Computed values

formula; space group; system; theory; remark; mean density of states in a window of roughly ±0.2 eV centred on EF [states/eV per atom]
Cd2SSe; P4/mmm; (1 1 0) surface, slab thickness = 11.1 Å; PBEsol; doubtful; 0.091
Ta6C2N; P312; (11-20) surface, 10.8 Å film; PBE; -; 0.577
WMoSi4; P21/m; (0 1 0) surface, slab thickness = 4.5 Å; PBEsol; -; 0.653
C54 TiSi2; Fddd; -; LDA; -; 0.356
beta-tin Si; -; (0 0 1) surface, slab thickness = 4.6 Å; SCC-DFTB (tight binding); doubtful; 0.353
HfVN2; P-6m2; (11-20) surface, slab thickness = 7.1 Å; PBEsol; -; 0.610
PdNiGeSi; Pmn21; (1 0 0) surface, slab thickness = 3.4 Å; PBEsol; -; 0.539
AgCuSn; -; slab model of the (001) surface, slab thickness of about 13 Å; PBEsol; doubtful; 0.348